* monoclinic Ba<sub>2</sub>Hf<sub>3</sub>O<sub>8</sub> in C2/m, no. 12, (110)-oriented surface, outermost layer O, subsurface O and Ba: r2SCAN meta-GGA filled surface states above valence top 0.36 eV, empty surface states below conduction bottom 0.24 eV, tensile surface stress averaged over directions 0.8 N/m
* BaSi2O4(OH)2·2H2O in P21/c, (010) surface, ending in H (out of OH) over O, H, O (out of OH) and H: r2SCAN meta-GGA filled surface states above valence top 0.17 eV, empty surface states below conduction bottom 0.17 eV, tensile surface stress averaged over directions 0.6 N/m
* rhombohedral lithium hexafluorobismuthate (LiBiF<sub>6</sub>) in R-3, no. 148, (10-14)-oriented surface, outermost layer a half-occupied layer of F, subsurface a half-occupied layer of F and LiBiF<sub>2</sub>: r2SCAN meta-GGA filled surface states above valence top 0.63 eV, tensile surface stress averaged over directions 0.2 N/m
* α-terbium disilicate, (001)-oriented surface, outermost layer O, subsurface O, O and Si: r2SCAN meta-GGA (remark: 4f levels left out) filled surface states above valence top 0.41 eV, tensile surface stress averaged over directions -0.1 N/m